Calculated properties

Formula & Space group & System & Theory & Remark & Result & measured \\
\hline
GaAl$_{5}$As$_{6}$ & Pmm2 & Se$_\text{As}$ (site 3 of 4), dopant: Se, 16.7% & DFT (PBE) & - & unit-cell edge length a 4.083 angstrom; cell parameter along the b axis 12.37 angstrom; cell length c 5.722 angstrom; average of the 4 shortest interatomic distances from the doping site 2.575 angstrom; relative variation of the volume per atom 2.074 % & - \\
MgCO$_{3}$ & Pnma & - & revTPSS & doubtful: it includes the strain energy of another functional's geometry & E$_{form}$ -2.01 eV per atom & MgCO3 (trigonal, R-3c): formation enthalpy = -1096 kJ/mol \\
(11-20) RbSmS$_{2}$ surface & R-3m & 6.2 Å thick layer & MACE-MPA-0 (machine-learned potential) & - & γ$_{surf}$ 0.65 J m-2 & - \\
Ti2AgZn & P4/mmm & (110) surface, 6.0 Å film & DFT-LDA & - & density of states within about 0.2 eV of the Fermi energy 1.354 states/eV per atom; max. atomic spin moment m$_{s}$ 0.000 μB & - \\
In$_{2}$GaAs$_{3}$ & I-4m2 & - & DFT (PBEsol) & - & E$_{form}$ -0.22 eV per atom & - \\
(100) ordered In$_{0.8}$Ga$_{0.2}$P surface & Imm2 & 6.1 Å thick layer & DFT (PBE) & - & calculated smallest valence-to-conduction band gap at the same k-point 0.793 eV & bulk In0.8Ga0.2P (alloy, F-43m): band gap = 1.54 eV (single crystal, 300 K, direct, absorption) \\
ordered In$_{0.2}$Ga$_{0.8}$As & I-4 & - & HSE06+D3(BJ) & - & calculated VBM–CBM gap 1.16 eV & In0.2Ga0.8As (alloy, F-43m): band gap = 1.13 eV (film, 300 K, direct, epitaxial single crystal on (100) GaAs, n = 1e17 to 1e18 cm-3, electroreflectance) \\
GeSi$_{2}$N$_{4}$ & P2$_{1}$/m & - & DFT-LDA & - & unit-cell edge length a 7.691 angstrom; cell parameter along the b axis 2.946 angstrom; cell length c 7.722 angstrom; mass density 4.036 g/cm³; mean nearest-neighbor separation 1.737 angstrom; lattice angle β of the conventional cell 119.6 deg & - \\
1T-HfSe$_{2}$ & P-3m1 & - & rev-vdW-DF2 & doubtful: it includes the strain energy of another functional's geometry & E$_{form}$ -1.35 eV per atom & - \\
ordered Sc$_{0.5}$Al$_{0.25}$Ga$_{0.25}$N & Cm & - & DFT-LDA & - & orientationally averaged effective hole mass (harmonic average) 0.445 m₀ & - \\
stannite Cu2CdGeSe4 & I-42m & neutral Ge vacancy, 32-atom cell, from the pure elements & DFT (r2SCAN) & - & E$_{form}$ 2.73 eV & - \\
LuLaTe6 & Amm2 & sheet, 1 layer & PBE+D3(BJ) & doubtful & cleavage energy 0.57 J m-2 & - \\